Compound, Method, Remark, Result
junction between β-Al₀.₂₅In₀.₂₅Ga₁.₅O₃ and β-(Al₀.₂₅Ga₀.₇₅)₂O₃ on β-Al₀.₂₅In₀.₂₅Ga₁.₅O₃(010), a dielectric-dependent hybrid + SOC, this method failed a lab check: barrier for holes, valence band lineup (β-Al0.25In0.25Ga1.5O3 measured from β-(Al0.25Ga0.75)2O3) -0.078 eV
junction between GaAs and AlGaAs (Al content 75%) on GaAs(110), HSE06 + SOC, -, conduction band lineup (Al₀.₇₅Ga₀.₂₅As measured from GaAs) 0.219 eV; valence band lineup (GaAs measured from Al₀.₇₅Ga₀.₂₅As) 0.431 eV; calculated Eg(GaAs) 1.304 eV; calculated Eg(Al₀.₇₅Ga₀.₂₅As) 1.954 eV
4H-SiC(0001̄)–NbS interface, DFT (r2SCAN), -, specific interfacial energy 1.59 J m-2
SrCO₃(001)/ScAlN₂(100) [wurtzite (11-20)] interface, r2SCAN+rVV10, -, W_sep 1.12 J m-2; shortest interfacial contact distance 2.20 Å; interface dipole (ID) -1.64 eV